HSE06-D3(BJ)//r²SCAN+rVV10 predicts that the reaction O-Fe(C5H5)* + H2O + H2O → O-Fe(OH)* + CpH + H2O (co-reactant's ligand exchange; following O-H* + FeCp2 → O-Fe(C5H5)* + CpH; the grafted Fe is bonded to one O and one OH of the surface) on low-cristobalite SiO2(101) with 4.9 single silanol groups per square nanometre (1.63 nm² cell) (remark: not checked against measurements) has a co-adsorption energy of both molecules before reaction (negative if bound) of -1.48 eV, a reaction energy (from the separated reactants to the separated products) of 0.22 eV, a reaction energy (from the separated reactants to the adsorbed products, before desorption) of -1.41 eV and a desorption energy of both gaseous products of 1.63 eV.
r²SCAN+rVV10 predicts that the etch step (*Ge)2(*GeH)Ge(SH) + HF(g) + HF(g) → (*Ge)(*GeH)GeF(SH) + *GeH + HF(g) (HF breaking the Ge-Ge back bond, with a second HF as the proton's relay) on (2×1)-reconstructed Ge(100) with SH/H-capped dimers (one of each per dimer), every SH on the same side of the row (at a site where one Ge atom starts bonded to S at 2.26, Ge at 2.45, Ge at 2.46, Ge at 2.50 Å, 1.28 nm² cell) (remark: not checked against measurements) has a co-adsorption energy of both molecules before reaction (negative if bound) of -1.04 eV, a reaction energy (from the separated reactants to the separated products) of 0.43 eV, a reaction energy (from the separated reactants to the separated products, at the best site found) of 0.13 eV and a reaction energy (from the separated reactants to the adsorbed products, before desorption) of -0.09 eV.
RPBE//r²SCAN+rVV10 predicts that the etch step (*N)2(*NH)SiBr + HF(g) + H2O(g) → (*N)2SiBrF···*NH2 + H2O(g) (HF adding across the Si-N back bond (to *NH), with H2O as the proton's relay) on (0001) surface of β-Si3N4 terminated by NH2 (6.0 nm⁻²) and NH (6.0 nm⁻²) (1.50 nm² cell) (remark: not checked against measurements; a proton is already shared or passed in the adsorbed state) has a co-adsorption energy of both molecules before reaction (negative if bound) of -0.75 eV.